Formula & System & Method & Remark & Result \\
\hline
amorphous 4:1:1 indium-gallium-zinc oxide & O atom (neighbours In at 2.06 Å (which has 4 O), Ga at 2.14 Å (5 O), In at 2.19 Å (5 O), Zn at 2.28 Å (5 O); 2.59 Å from the defect) at an O vacancy (charge +2; the missing O was bonded to 3 In and 1 Ga; nearest metals In at 2.2 Å, In at 2.4 Å, Ga at 2.6 Å, In at 2.8 Å and In at 3.8 Å), 1 eV broadening, energies calibrated against the measured ZnO peak & LAK with a full core hole on r2SCAN geometries & not checked against measurements; a learned potential made the glass & O K-edge absorption cross section at the 1st of 5 peaks 0.44 Mb; cross section at the 2nd of 5 maxima in the O K-edge NEXAFS 0.69 Mb; O K-edge absorption cross section at the 3rd of 5 peaks 0.74 Mb; O K-edge absorption cross section at the 4th of 5 peaks 0.64 Mb; O K-edge absorption cross section at the 5th of 5 peaks 0.43 Mb \\
amorphous 3:1:2 indium-gallium-zinc oxide & O atom (neighbours Ga at 1.85 Å (which has 4 O), Zn at 2.04 Å (4 O), In at 2.19 Å (6 O)), pristine structure from quench run 1, 1 eV line broadening, absolute energy scale set by the measured peak of ZnO & r2SCAN with half a core hole & not checked against measurements; a learned potential made the glass & O K-edge absorption cross section at the 1st of 2 peaks 0.98 Mb; cross section at the 2nd of 2 maxima in the O K-edge NEXAFS 1.06 Mb \\
amorphous form of InGaZnO$_{4}$ & O atom (neighbours Ga at 1.95 Å (which has 4 O), Zn at 2.04 Å (4 O), Zn at 2.07 Å (5 O), In at 2.10 Å (5 O)), pristine structure from quench run 1, 1 eV line broadening, absolute energy scale set by the measured peak of ZnO & r2SCAN with a full core hole & not checked against measurements; a learned potential made the glass & O K-edge absorption cross section at the 1st of 3 peaks 1.03 Mb; cross section at the 2nd of 3 maxima in the O K-edge NEXAFS 0.90 Mb; O K-edge absorption cross section at the 3rd of 3 peaks 0.89 Mb \\
amorphous 1:2:1 indium-gallium-zinc oxide & O atom (neighbours Ga at 1.86 Å (which has 5 O), In at 2.08 Å (5 O), In at 2.08 Å (5 O)), pristine structure from quench run 2, 1 eV line broadening, absolute energy scale set by the measured peak of ZnO & LAK with a full core hole on r2SCAN geometries & not checked against measurements; a learned potential made the glass & O K-edge absorption cross section at the 1st of 5 peaks 0.76 Mb; cross section at the 2nd of 5 maxima in the O K-edge NEXAFS 0.64 Mb; O K-edge absorption cross section at the 3rd of 5 peaks 0.72 Mb; O K-edge absorption cross section at the 4th of 5 peaks 0.55 Mb; O K-edge absorption cross section at the 5th of 5 peaks 0.42 Mb \\
amorphous In-Ga oxide (In:Ga = 3:1) & O atom (neighbours Ga at 1.87 Å (which has 4 O), Ga at 2.05 Å (5 O), In at 2.10 Å (5 O)), defect-free, quenched sample 2, 1 eV broadening, energy scale calibrated to ZnO's measured peak & r2SCAN with a full core hole & not checked against measurements; a learned potential made the glass & O K-edge absorption cross section at the 1st of 3 peaks 1.08 Mb; cross section at the 2nd of 3 maxima in the O K-edge NEXAFS 0.70 Mb; O K-edge absorption cross section at the 3rd of 3 peaks 0.40 Mb \\
amorphous form of Ga$_{2}$O$_{3}$ & O atom (neighbours Ga at 1.94 Å (which has 5 O), Ga at 1.97 Å (4 O), Ga at 2.03 Å (6 O), Ga at 2.06 Å (5 O)), pristine structure from quench run 2, 1 eV line broadening, absolute energy scale set by the measured peak of ZnO & r2SCAN with half a core hole & not checked against measurements; a learned potential made the glass & O K-edge absorption cross section at the 1st of 3 peaks 1.40 Mb; cross section at the 2nd of 3 maxima in the O K-edge NEXAFS 0.92 Mb; O K-edge absorption cross section at the 3rd of 3 peaks 0.67 Mb \\
amorphous In-Ga-Zn oxide (In:Ga:Zn = 10:1:1) & O atom (neighbours Ga at 1.86 Å (which has 4 O), In at 2.15 Å (6 O), In at 2.20 Å (6 O), In at 2.32 Å (7 O)), defect-free, quenched sample 1, 1 eV broadening, energy scale calibrated to ZnO's measured peak & LAK with a full core hole on r2SCAN geometries & not checked against measurements; a learned potential made the glass & O K-edge absorption cross section at the 1st of 2 peaks 0.98 Mb; cross section at the 2nd of 2 maxima in the O K-edge NEXAFS 1.07 Mb \\
amorphous 5:1:3 indium-gallium-zinc oxide & O atom (neighbours Zn at 1.97 Å (which has 4 O), In at 2.13 Å (5 O), In at 2.22 Å (4 O), In at 2.35 Å (6 O); 2.66 Å from the defect) at an O vacancy (charge 0; the missing O was bonded to 3 In and 1 Ga; nearest metals In at 2.0 Å, In at 2.1 Å, In at 2.3 Å, Ga at 2.6 Å and In at 3.5 Å), 1 eV broadening, energies calibrated against the measured ZnO peak & r2SCAN with half a core hole & not checked against measurements; a learned potential made the glass; it may ionize in a larger cell & O K-edge absorption cross section at the 1st of 3 peaks 0.93 Mb; cross section at the 2nd of 3 maxima in the O K-edge NEXAFS 1.05 Mb; O K-edge absorption cross section at the 3rd of 3 peaks 0.83 Mb \\
amorphous 2:1:1 indium-gallium-zinc oxide & O atom (neighbours Ga at 1.82 Å (which has 4 O), Zn at 1.91 Å (4 O), In at 2.18 Å (6 O)), pristine structure from quench run 3, 1 eV line broadening, absolute energy scale set by the measured peak of ZnO & r2SCAN with half a core hole & not checked against measurements; a learned potential made the glass & O K-edge absorption cross section at the 1st of 4 peaks 0.80 Mb; cross section at the 2nd of 4 maxima in the O K-edge NEXAFS 0.95 Mb; O K-edge absorption cross section at the 3rd of 4 peaks 1.17 Mb; O K-edge absorption cross section at the 4th of 4 peaks 0.45 Mb \\
amorphous 1:3:2 indium-gallium-zinc oxide & O atom (neighbours Ga at 1.91 Å (which has 5 O), Zn at 1.94 Å (4 O), In at 2.02 Å (5 O)), pristine structure from quench run 1, 1 eV line broadening, absolute energy scale set by the measured peak of ZnO & r2SCAN with a full core hole & not checked against measurements; a learned potential made the glass & O K-edge absorption cross section at the 1st of 2 peaks 0.81 Mb; cross section at the 2nd of 2 maxima in the O K-edge NEXAFS 0.84 Mb \\
amorphous 1:1:4 indium-gallium-zinc oxide & O atom (neighbours Zn at 1.99 Å (which has 4 O), Zn at 2.01 Å (4 O), Zn at 2.11 Å (4 O), In at 2.18 Å (6 O)), pristine structure from quench run 4, 1 eV line broadening, absolute energy scale set by the measured peak of ZnO & r2SCAN with a full core hole & not checked against measurements; a learned potential made the glass & O K-edge absorption cross section at the 1st of 2 peaks 1.11 Mb; cross section at the 2nd of 2 maxima in the O K-edge NEXAFS 0.40 Mb \\
amorphous In-Ga-Zn oxide (In:Ga:Zn = 3:1:1) & O atom (neighbours Ga at 1.89 Å (which has 4 O), Zn at 1.91 Å (5 O), In at 2.11 Å (5 O), In at 2.29 Å (5 O)), defect-free, quenched sample 4, 1 eV broadening, energy scale calibrated to ZnO's measured peak & LAK with a full core hole on r2SCAN geometries & not checked against measurements; a learned potential made the glass & σ$_{peak}$ of the O K-edge absorption (single peak) 1.28 Mb \\
amorphous 2:1:2 indium-gallium-zinc oxide & O atom (neighbours Zn at 1.89 Å (which has 4 O), Zn at 2.00 Å (4 O), In at 2.06 Å (6 O), Zn at 2.22 Å (5 O)), defect-free melt-quenched model 4, after rearrangement to a lower-energy configuration, 1 eV broadening, energies calibrated against the measured peak of ZnO & r2SCAN with half a core hole & not checked against measurements; a learned potential made the glass & O K-edge absorption cross section at the 1st of 2 peaks 1.00 Mb; cross section at the 2nd of 2 maxima in the O K-edge NEXAFS 0.77 Mb \\
amorphous 4:2:3 indium-gallium-zinc oxide & O atom (neighbours Ga at 1.90 Å (which has 4 O), Ga at 1.99 Å (4 O), In at 2.19 Å (5 O), In at 2.54 Å (5 O); 2.11 Å from the defect) at an O vacancy (charge +2; the missing O was bonded to 3 In; nearest metals In at 2.3 Å, In at 2.4 Å, In at 2.7 Å, Ga at 3.0 Å and Zn at 3.1 Å), 1 eV broadening, energies calibrated against the measured ZnO peak & LAK with a full core hole on r2SCAN geometries & not checked against measurements; a learned potential made the glass; includes a lasting rearrangement of the glass & O K-edge absorption cross section at the 1st of 4 peaks 0.77 Mb; cross section at the 2nd of 4 maxima in the O K-edge NEXAFS 0.81 Mb; O K-edge absorption cross section at the 3rd of 4 peaks 0.97 Mb; O K-edge absorption cross section at the 4th of 4 peaks 0.40 Mb \\
amorphous 1:1:2 indium-gallium-zinc oxide & O atom (neighbours Zn at 1.96 Å (which has 4 O), In at 2.05 Å (4 O), In at 2.14 Å (5 O); 2.45 Å from the defect) at an O vacancy (charge +2; the missing O was bonded to 2 In and 1 Ga; nearest metals In at 2.2 Å, Ga at 2.5 Å, In at 2.5 Å, Zn at 3.4 Å and In at 3.9 Å), 1 eV broadening, energies calibrated against the measured ZnO peak & r2SCAN with half a core hole & not checked against measurements; a learned potential made the glass; includes a lasting rearrangement of the glass & O K-edge absorption cross section at the 1st of 2 peaks 0.74 Mb; cross section at the 2nd of 2 maxima in the O K-edge NEXAFS 1.10 Mb \\
amorphous In-Ga-Zn oxide (In:Ga:Zn = 2:2:1) & O atom (neighbours Ga at 1.92 Å (which has 5 O), In at 2.05 Å (5 O), In at 2.12 Å (6 O)), defect-free, quenched sample 4, 1 eV broadening, energy scale calibrated to ZnO's measured peak & r2SCAN with half a core hole & not checked against measurements; a learned potential made the glass & O K-edge absorption cross section at the 1st of 4 peaks 1.13 Mb; cross section at the 2nd of 4 maxima in the O K-edge NEXAFS 0.79 Mb; O K-edge absorption cross section at the 3rd of 4 peaks 0.93 Mb; O K-edge absorption cross section at the 4th of 4 peaks 0.43 Mb \\
a-InZnO (In:Zn = 1:3) & O atom (neighbours Zn at 1.91 Å (which has 3 O), Zn at 2.06 Å (5 O), Zn at 2.13 Å (5 O), In at 2.16 Å (5 O)), pristine structure from quench run 4, 1 eV line broadening, absolute energy scale set by the measured peak of ZnO & LAK with a full core hole on r2SCAN geometries & not checked against measurements; a learned potential made the glass & O K-edge absorption cross section at the 1st of 4 peaks 0.91 Mb; cross section at the 2nd of 4 maxima in the O K-edge NEXAFS 0.88 Mb; O K-edge absorption cross section at the 3rd of 4 peaks 0.79 Mb; O K-edge absorption cross section at the 4th of 4 peaks 0.40 Mb \\
a-InGaO (In:Ga = 1:1) & mean spectrum of 8 random O atoms, pristine structure from quench run 4, 1 eV line broadening, absolute energy scale set by the measured peak of ZnO & r2SCAN with half a core hole & not checked against measurements; a learned potential made the glass & O K-edge absorption cross section at the 1st of 2 peaks 0.83 Mb; cross section at the 2nd of 2 maxima in the O K-edge NEXAFS 1.00 Mb \\